With r2SCAN+rVV10, we obtain for a (010)-oriented RuAs4 surface [P2_1/c, no. 14] (10.2 Å thick film) (remark: doubtful: it includes the strain energy of another functional's geometry) a γ_surf of 1.51 J m⁻².
Calculations on a neutral Cu vacancy (site 2 of 3) in η2-AlCu [C2/m] (30-atom cell, Cu-rich) with SevenNet-0 (machine-learned potential) yield a formation enthalpy of 0.74 eV.
With DFT-PBE, we obtain for P-site Sn (site 1 of 2) in AgMnPO4 [P-1, no. 2] (1 of 4 replaced) a net spin magnetic moment per cell of 18.99 μB and a largest local magnetic moment (spin contribution) of 4.489 μB.
With WC, we obtain for N-site S in Ga2NP [P3m1, no. 156] (25% S doping, -2% biaxial strain in the (0001) plane) an average DOS within approximately ±0.4 eV of the Fermi level of 0.137 states/eV per atom.
With SevenNet-l3i5 (machine-learned potential), we obtain for a (100)-oriented In2Te5 surface [I4/m, no. 87] (12.0 Å thick film) a γ_surf of 0.07 J m⁻².
Calculations on the neutral Te vacancy in a sheet of WTe2 (36-site supercell, μ_Te at the Te-rich limit) with DFT-PBEsol yield a formation enthalpy of 2.44 eV.
Calculations on delta-Al3Ni2 with DFT-r2SCAN yield an average DOS within approximately ±0.2 eV of the Fermi level of 0.243 states/eV per atom.
With RPBE, we obtain for SnSi3 [Pmma, no. 51] an average DOS within approximately ±0.2 eV of the Fermi level of 0.148 states/eV per atom.
With DFT-PBEsol, we obtain for Ta4N5 [I4/m, no. 87] an average DOS within approximately ±0.2 eV of the Fermi level of 0.171 states/eV per atom.
With PBE+D3(BJ), we obtain for the (100) surface of GeSiN2O [P21] (4.8 Å film) an ionization energy of 6.84 eV.
With DFT-PBE, we obtain for a (010)-oriented RuRhCoAl3 surface [Amm2, no. 38] (10.3 Å thick film) (remark: doubtful: it includes the strain energy of another functional's geometry) a γ_surf of 2.32 J m⁻².
Calculations on the (110) surface of RuRh2CoAl4 [P4mm] (8.3 Å film) with DFT-PBEsol yield an average distance from each atom to its closest neighbor of 2.493 Å, a film thickness (nucleus to nucleus) of 6.389 Å and a minimum interatomic distance of 2.374 Å.
Calculations on a neutral N vacancy in AlGaN2 [R-3m] (28-atom cell, from the pure elements) with r2SCAN+rVV10 (remark: doubtful: it includes the strain energy of another functional's geometry) yield a formation enthalpy of 4.99 eV.
Calculations on a sheet of Al7GaTe4Se4 with DFT-PBE yield an EA of 3.62 eV.
Calculations on a (100)-oriented FeB-type HfSi surface (6.8 Å thick film) with WC (remark: doubtful: it includes the strain energy of another functional's geometry) yield a γ_surf of 2.63 J m⁻².
With DFT-PBE, we obtain for a (11-20)-oriented AlBN2 surface [P3m1, no. 156] (7.1 Å thick film) an EA of 2.51 eV.
Calculations on ScBN2 [P3m1, no. 156] with DFT-PBEsol yield a highest zone-center phonon frequency of the computed cell of 1159 cm^-1.
With revPBE+D3(BJ), we obtain for a neutral F interstitial defect in CdHgSSe [R3m, no. 160] (supercell of 28 atoms) a calculated highest occupied to lowest unoccupied eigenvalue gap of 0.000 eV.
With DFT-PBE, we obtain for a (010)-oriented GeSi2N4 surface [P2_1/m, no. 11] (7.4 Å thick film) an EA of 4.95 eV.
With revTPSS, we obtain for the neutral Ni vacancy in CuNi2O4 [Fd-3m, no. 227] (supercell of 28 atoms) an average DOS within approximately ±0.4 eV of the Fermi level of 0.558 states/eV per atom, a spin polarization near the Fermi level of -1.87 %, a net spin magnetic moment per cell of 1.056 μB and a largest local magnetic moment (spin contribution) of 0.311 μB.
Calculations on the neutral Ga vacancy in GaAl2As2Sb [P3m1, no. 156] (supercell size: 24 atoms, reference: pure elements) with PET-OMat-S (machine-learned potential) yield a formation enthalpy of 2.78 eV.
With DFT-PBE, we obtain for KSn2Cl5 [I4/mcm, no. 140] an atomic volume of 29.7 A^3/atom.
Calculations on the neutral Sc vacancy in ScGaAl2O6 [R3, no. 146] (supercell of 40 atoms) with DFT-PBEsol yield an average outward displacement of the defect's nearest neighbors of 0.153 Å and a displacement d_max of the most displaced host atom of 0.201 Å.
Calculations on NiRu3Si8 [Pm-3m, no. 221] with DFT-PBEsol (remark: doubtful: the cell and its end members may not have kept one structure) yield a ΔH_mix relative to NiSi2 (Fm-3m) and RuSi2 (Fm-3m) of -40.95 meV per atom.
Calculations on Ni2P2As3F3 [Cm] with DFT (LDA) (remark: doubtful: it includes the strain energy of another functional's geometry) yield an enthalpy of formation of -0.65 eV per atom.
With revPBE+D3(BJ), we obtain for a sheet of vulcanite (CuTe) [Pmmn] (4 layers) an average DOS within approximately ±0.2 eV of the Fermi level of 0.383 states/eV per atom.
With r2SCAN0, we obtain for Cs4Pb4BrCl11 [Pm, no. 6] (remark: doubtful: it includes the strain energy of another functional's geometry) a ΔH_mix relative to CsPbBr3 (Pnma) and CsPbCl3 (Pnma) of 0.710 meV per atom.
Calculations on a neutral C interstitial in beta-MoGe2 [I4/mmm] (27-atom cell, Ge-rich) with DFT-PBEsol (remark: doubtful: it includes the strain energy of another functional's geometry) yield a formation enthalpy of 3.16 eV.
With Tersoff (force field), we obtain for Si3Ge5 [P-43m, no. 215] a G_VRH of 57.20 GPa, a polycrystalline Young's modulus (Hill) of 139.7 GPa, a ΔH_mix from the Fd-3m end members Ge and Si of 7.829 meV per atom, a Poisson's ratio (Hill) of 0.221, an empirically predicted hardness HV of 8.637 GPa and a polycrystalline P-wave velocity of 6.097 km/s.
With rVV10, we obtain for ScSn2SbSe5 [P3m1, no. 156] a mass density of 5.394 g/cm^3, an average distance from each atom to its closest neighbor of 2.859 Å, a lattice parameter a of 4.127 Å, a c of 16.68 Å and a mean separation ⟨d⟩ between tin and its 6 closest neighbors of 3.028 Å.
With DFT-r2SCAN, we obtain for a neutral B interstitial defect in Ti3O [P-31c, no. 163] (supercell of 48 atoms) a displacement d_max of the most displaced host atom of 0.024 Å.
Calculations on Sb substituting for Se (site 4 of 4) in In3GaSe4 [P3m1] (under -2% of biaxial strain in the (0001) plane, 25% Sb) with PBE+D3 yield a calculated highest occupied to lowest unoccupied eigenvalue gap of 0.000 eV.